{"compound": "MgIn2Se2S2", "space_group": "C2", "method": "DFT-r2SCAN", "density [g/cm³]": 4.178, "mean distance to the nearest neighbour [Å]": 2.497, "lattice constant a [Å]": 12.93, "lattice constant b [Å]": 5.661, "lattice constant c [Å]": 5.721, "β of the conventional cell [°]": 115.3}
{"compound": "Sr₂MnReO₆", "space_group": "Fm-3m, cubic", "method": "DFT-PBEsol", "remark": "doubtful", "density [g/cm³]": 7.207, "mean distance to the nearest neighbour [Å]": 2.103, "lattice constant a [Å]": 7.787, "mean distance from the Sr site to its 12 nearest neighbours [Å]": 2.753}
{"compound": "PNS₂Cl₆", "space_group": "Immm, orthorhombic", "method": "HSE06+D3", "density [g/cm³]": 2.142, "mean distance to the nearest neighbour [Å]": 1.940, "lattice constant a [Å]": 6.974, "lattice constant b [Å]": 7.720, "lattice constant c [Å]": 9.267, "mean distance from the P site to its 6 nearest neighbours [Å]": 2.140}
{"compound": "Sr₂CoO₃H", "space_group": "Immm, orthorhombic", "method": "DFT-r2SCAN", "density [g/cm³]": 5.530, "mean distance to the nearest neighbour [Å]": 2.052, "lattice constant a [Å]": 3.515, "lattice constant b [Å]": 3.841, "lattice constant c [Å]": 12.60, "mean distance from the Co site to its 6 nearest neighbours [Å]": 1.875}